DFT results

Formula  System  Method  Remark  Equilibrium trap charge state with the Fermi level at E_v of GaN [e]  Most stable defect charge when the Fermi energy is at the bottom of the GaN conduction band [e]
Si on Ga's site with added H near the interface of Al2O3 on GaN(0001)  at a depth of 6.1 Å in GaN, measured from interface 1 between its Ga face (0001) and Al₂O₃  DFT-HSE06  one site in one model; shallow levels aren't counted; the passivant doesn't stay bonded at the defect  2  0.00
V_N–H complex near the Si₃N₄/polar GaN interface  at a depth of 6.0 Å in GaN, measured from interface 2 between its N face (0001̄) and Si₃N₄  DFT-r2SCAN  one site in one model; shallow levels aren't counted; the passivant doesn't stay bonded at the defect  2  0.00